Task: estimate the B2GP-PLYP-D3(BJ)//ωB97X-D3(BJ) result for the gas-phase ion-pair formation e⁻ + GeMe(OH) → Ge(OH)⁺ + CH3⁻ + e⁻ (remark: not checked against measurements).
Answer: 0 K thermochemical threshold energy 9.60 eV

Q: What does PBE0-D3(BJ)//ωB97X-D3(BJ) give for gas-phase negative ion formation via e⁻ + TaF4(OH) → TaF3(OH)⁻ + F (remark: not checked against measurements)?
A: The 0 K thermochemical threshold energy is 4.56 eV.

Task: estimate the ωB97M-V//ωB97X-D3(BJ) result for the gas-phase dissociative ionization e⁻ + WCp(CO) → WCp⁺ + CO + 2 e⁻ (remark: not checked against measurements; a ground state's spin is unsure).
Answer: 0 K thermochemical threshold energy 8.51 eV

Q: What does B2GP-PLYP-D3(BJ)//ωB97X-D3(BJ) give for the gas-phase dissociative ionization e⁻ + NiCl2(cod) → NiCl(cod)⁺ + Cl + 2 e⁻ (cod: 1,5-cyclooctadiene) (remark: not checked against measurements; a ground state's spin is unsure)?
A: The 0 K thermochemical threshold energy is 10.03 eV.